Calculated properties

V2Bi [I4/mmm] | r²SCAN+rVV10 | heat of formation: 0.0 eV/atom
cupric oxide [C2/c] | r²SCAN+U | heat of formation: -0.8 eV/atom [lab value: CuO (tenorite, C2/c): formation enthalpy = -157.3 kJ/mol (298 K)]
Mn3As2 [P-3m1] | r²SCAN | heat of formation: -0.4 eV/atom
LiLa4ScTiO10 [P2_1] | r²SCAN | heat of formation: -3.6 eV/atom
Sc4Ni2In3Si [I4/mmm] | r²SCAN | heat of formation: -0.4 eV/atom
Au2CSe [P-1] | r²SCAN+rVV10 | heat of formation: 0.0 eV/atom
Mg7MnV2O10 [C2/m] | r²SCAN+U | heat of formation: -2.8 eV/atom
NaBaV2O5 [P4/mmm] | r²SCAN | heat of formation: -2.6 eV/atom
K2Mn3AlGe4 [P4/nmm] | r²SCAN | heat of formation: -0.1 eV/atom
CuHfVO5 [P-1] | r²SCAN | heat of formation: -2.6 eV/atom
Mn2Al3 [I4/mmm], spin-paired calculation | r²SCAN+rVV10 | heat of formation: 0.2 eV/atom [lab value: Mn2Al3 (phase not stated): formation enthalpy = -15.3 kcal/mol (298 K)]
Zn3O2Se [P3] | r²SCAN+rVV10 | heat of formation: -1.3 eV/atom